DFT results

1. orthorhombic Ge₂N₂O [Cmc2₁, #36], +2.4% uniaxial strain parallel to [001]: PBE+D3 (remark: doubtful) harmonic mean of the directional hole effective masses 1.527 m₀